DFT results

Crystal	Space group	Case	Functional	Remark	Result
double perovskite Ba2MnMoO6	-	-	DFT-HSE06	-	calculated direct band gap 2.27 eV
Mg32MnPt16Sn15	Fmm2, No. 42	-	DFT-r2SCAN	-	calculated density 7.66 g/cm3; signed distance to the hull of all other phases (positive above) 18 meV atom⁻¹; cohesive energy (E_coh) 3.69 eV per atom; DOS at the Fermi level 0.16 per eV per atom
Ti3Ga3Al2	Pmmm	-	DFT-r2SCAN	-	volume per atom 15.6 Å³ per atom
CoSi3P3(101) slab	P21, No. 4	NM calculation	DFT-r2SCAN	may be polar	E_surf 1.36 J m⁻²
Y2Rh2Zn	Immm, No. 71	-	r2SCAN+rVV10	-	calculated density 7.62 g/cm3; signed distance to the hull of all other phases (positive above) -9 meV atom⁻¹; cohesive energy (E_coh) 5.20 eV per atom; DOS at the Fermi level 0.49 per eV per atom
delta-GaSe	P63mc	neutral Ga vacancy, Ga-rich	r2SCAN+rVV10	-	formation energy 2.66 eV
CuMg24Zn7Te32	P-42m, No. 111	-	r2SCAN+rVV10	-	maximum local magnetic moment 0.28 Bohr magnetons; saturation magnetization 0.00 T; ferromagnetic stabilization energy relative to the lowest competing magnetic order -1 meV per magnetic atom
orthorhombic PbZrO3	-	point defect Sr_Zr	r2SCAN, against HSE06's band edges	-	acceptor ionization energy ΔEA from the valence band edge 0.84 eV; depth of the defect's deepest level from the nearer band edge 0.84 eV; defect luminescence band maximum 1.30 eV; classical barrier for nonradiative carrier capture 0.28 eV